[a mean-field microkinetic model on optB88-vdW//rev-vdW-DF2 (worse than guessing on published processes)] thermal Ir ALD on Ir(100) using CpIr(CO)2 followed by O₂, doses: 10 Pa for 2 s then 100 Pa for 10 s, with 5 s purges (remark: this model missed its lab check; the precursor already loosens a ligand as it lands; the model has no sink for the precursor's carbon, so any that stays limits growth; no sign that the precursor is stable; near this end, the outcome rests on a by-product's vapour pressure, which is very unsure): highest temperature of the ALD window (scanned from 50 to 400 °C) = 400 °C
[a mean-field microkinetic model on optB88-vdW//rev-vdW-DF2 (worse than guessing on published processes)] thermal atomic layer deposition of ruthenium from Ru(2,4-dimethylpentadienyl)2 and H₂O on the Ru(101̄1) surface, doses: 10 Pa for 2 s then 100 Pa for 10 s, with 5 s purges, dmpd: 2,4-dimethylpentadienyl (remark: this model missed its lab check; the model has no sink for the precursor's carbon, so any that stays limits growth; no sign that the precursor is stable): highest temperature of the ALD window (scanned from 50 to 400 °C) = 400 °C
[a mean-field microkinetic model on r²SCAN+rVV10//rev-vdW-DF2 (worse than guessing on published processes)] thermal ALD of Co on Co(0001) from CoCp2 and H₂O₂, doses: 10 Pa for 2 s then 100 Pa for 10 s, with 5 s purges (remark: this model missed its lab check; the model has no sink for the precursor's carbon, so any that stays limits growth; no sign that the precursor is stable): highest temperature of the ALD window (scanned from 50 to 400 °C) = 400 °C